compound  symmetry  theory  volume [Å³ per atom]
Cu2 La5  C2/c, #15  DFT (r2SCAN)  31
Co1 Y6 Zn1  I4/mmm, #139  DFT (r2SCAN)  28
PbEuCu2F8  I422  DFT (r2SCAN)  14
F6 Pu1 Tl2  Immm, #71  r2SCAN+U  19